First-principles data

When MnAgP$_2$S$_6$ in C2 is calculated with r²SCAN+rVV10 (remark: has imaginary modes; may be too low, without LO-TO splitting), the highest phonon frequency is 583 cm-1.
When sodium thioantimonite in P2$_1$3 is calculated with r²SCAN, the highest phonon frequency is 356 cm-1, the highest longitudinal phonon frequency at gamma is 355 cm-1, the mean phonon frequency is 156 cm-1, the Debye temperature of the mean phonon frequency is 300 K, the widest phonon gap is 71 cm-1 and the zero point energy is 29.1 meV/atom.
We ran r²SCAN on V$_4$CaNa$_2$O$_{12}$ in P4/nbm and found that its highest phonon frequency is 1024 cm-1, its highest longitudinal phonon frequency at gamma is 1017 cm-1, its mean phonon frequency is 387 cm-1, its Debye temperature of the mean phonon frequency is 742 K, its widest phonon gap is 122 cm-1 and its zero point energy is 71.9 meV/atom.
We ran r²SCAN+U on BaYMn2O5 in P4/mmm (remark: has imaginary modes; may be too low, without LO-TO splitting) and found that its highest phonon frequency is 555 cm-1.
We ran r²SCAN+U on V$_2$Mn$_2$BaO$_8$ in I4$_1$/acd and found that its highest phonon frequency is 893 cm-1, its mean phonon frequency is 356 cm-1, its Debye temperature of the mean phonon frequency is 683 K, its widest phonon gap is 290 cm-1, its zero point energy is 66.3 meV/atom and its isochoric specific heat at 298 K is 0.521 J/(g K).
When Tm2S3 in R-3c is calculated with r²SCAN, the highest phonon frequency is 343 cm-1, the mean phonon frequency is 182 cm-1, the Debye temperature of the mean phonon frequency is 350 K, the widest phonon gap is 43 cm-1, the zero point energy is 33.9 meV/atom and the isochoric specific heat at 298 K is 0.266 J/(g K).
We ran r²SCAN on double perovskite OsMgSr2O6 (remark: may be too low, without LO-TO splitting) and found that its highest phonon frequency is 818 cm-1.
When SrMg$_2$P$_2$O$_8$ in P$\bar{3}$ is calculated with r²SCAN, the highest phonon frequency is 1263 cm-1, the highest longitudinal phonon frequency at gamma is 1263 cm-1, the mean phonon frequency is 473 cm-1, the Debye temperature of the mean phonon frequency is 908 K, the widest phonon gap is 274 cm-1 and the zero point energy is 88.0 meV/atom.
We ran r²SCAN+rVV10 on Tl$_2$GeS$_3$ in P$\bar{1}$ and found that its highest phonon frequency is 437 cm-1, its highest longitudinal phonon frequency at gamma is 437 cm-1, its mean phonon frequency is 155 cm-1, its Debye temperature of the mean phonon frequency is 297 K, its widest phonon gap is 77 cm-1 and its zero point energy is 28.8 meV/atom.
We ran r²SCAN+U on CsUF6 in R-3 and found that its highest phonon frequency is 598 cm-1, its mean phonon frequency is 213 cm-1, its Debye temperature of the mean phonon frequency is 408 K, its widest phonon gap is 232 cm-1, its zero point energy is 39.6 meV/atom and its isochoric specific heat at 298 K is 0.363 J/(g K).
When La$_5$B$_4$N$_9$ in Pbcm is calculated with r²SCAN, the highest phonon frequency is 1292 cm-1, the highest longitudinal phonon frequency at gamma is 1292 cm-1, the mean phonon frequency is 476 cm-1, the Debye temperature of the mean phonon frequency is 914 K, the widest phonon gap is 89 cm-1 and the zero point energy is 88.6 meV/atom.
We ran r²SCAN on WSnCaO$_6$ in P$\bar{3}$1c and found that its highest phonon frequency is 790 cm-1, its mean phonon frequency is 366 cm-1, its Debye temperature of the mean phonon frequency is 701 K, its widest phonon gap is 60 cm-1, its zero point energy is 68.0 meV/atom and its isochoric specific heat at 298 K is 0.385 J/(g K).
When TlPt2Se3 in P-3m1 is calculated with r²SCAN, the highest phonon frequency is 224 cm-1, the highest longitudinal phonon frequency at gamma is 224 cm-1, the mean phonon frequency is 137 cm-1, the Debye temperature of the mean phonon frequency is 263 K, the widest phonon gap is 7 cm-1 and the zero point energy is 25.5 meV/atom.
We ran r²SCAN+rVV10 on Ca$_5$Sb$_3$ in P6$_3$/mcm (remark: may be too low, without LO-TO splitting) and found that its highest phonon frequency is 249 cm-1.
When vacancy-ordered double perovskite rubidium hexachloropalladate in Fm$\bar{3}$m is calculated with r²SCAN+rVV10, the highest phonon frequency is 353 cm-1, the highest longitudinal phonon frequency at gamma is 352 cm-1, the mean phonon frequency is 156 cm-1, the Debye temperature of the mean phonon frequency is 300 K, the widest phonon gap is 90 cm-1 and the zero point energy is 29.0 meV/atom.
When Ba2Co(SeO3)2Cl2 in Pnnm is calculated with r²SCAN+U, the highest phonon frequency is 843 cm-1, the highest longitudinal phonon frequency at gamma is 843 cm-1, the mean phonon frequency is 282 cm-1, the Debye temperature of the mean phonon frequency is 541 K, the widest phonon gap is 125 cm-1 and the zero point energy is 52.4 meV/atom.
When V$_4$SrNa$_2$O$_{12}$ in P4/nbm is calculated with r²SCAN, the highest phonon frequency is 1019 cm-1, the highest longitudinal phonon frequency at gamma is 1014 cm-1, the mean phonon frequency is 381 cm-1, the Debye temperature of the mean phonon frequency is 730 K, the widest phonon gap is 134 cm-1 and the zero point energy is 70.8 meV/atom.
We ran r²SCAN on CaCu5-type SrCu5 in P6/mmm and found that its highest phonon frequency is 248 cm-1, its mean phonon frequency is 141 cm-1, its Debye temperature of the mean phonon frequency is 271 K, its widest phonon gap is 0 cm-1, its zero point energy is 26.3 meV/atom and its isochoric specific heat at 298 K is 0.354 J/(g K).
When RhInCa$_2$O$_6$ in P2$_1$/c is calculated with r²SCAN (remark: may be too low, without LO-TO splitting), the highest phonon frequency is 700 cm-1.
We ran r²SCAN on LaIn3 in Pm-3m and found that its highest phonon frequency is 150 cm-1, its mean phonon frequency is 90 cm-1, its Debye temperature of the mean phonon frequency is 173 K, its widest phonon gap is 8 cm-1, its zero point energy is 16.8 meV/atom and its isochoric specific heat at 298 K is 0.203 J/(g K). As measured, it has a Debye temperature of 170 K (AuCu3 type, calorimetric, fit to heat capacity over 7-300 K).
We ran r²SCAN on D023 MnPd3 in I4/mmm and found that its highest phonon frequency is 232 cm-1, its mean phonon frequency is 147 cm-1, its Debye temperature of the mean phonon frequency is 281 K, its widest phonon gap is 0 cm-1, its zero point energy is 27.3 meV/atom and its isochoric specific heat at 298 K is 0.255 J/(g K).
When vacancy-ordered double perovskite rubidium hexabromotitanate(IV) is calculated with r²SCAN+rVV10, the highest phonon frequency is 304 cm-1, the highest longitudinal phonon frequency at gamma is 303 cm-1, the mean phonon frequency is 104 cm-1, the Debye temperature of the mean phonon frequency is 200 K, the widest phonon gap is 36 cm-1 and the zero point energy is 19.4 meV/atom.
When Zn$_{11}$Y$_3$ in Immm is calculated with r²SCAN, the highest phonon frequency is 240 cm-1, the mean phonon frequency is 136 cm-1, the Debye temperature of the mean phonon frequency is 262 K, the widest phonon gap is 0 cm-1, the zero point energy is 25.4 meV/atom and the isochoric specific heat at 298 K is 0.340 J/(g K).
When Rh$_2$MnS$_4$ in Fd$\bar{3}$m is calculated with r²SCAN, the highest phonon frequency is 383 cm-1, the mean phonon frequency is 248 cm-1, the Debye temperature of the mean phonon frequency is 476 K, the widest phonon gap is 7 cm-1, the zero point energy is 46.2 meV/atom and the isochoric specific heat at 298 K is 0.394 J/(g K).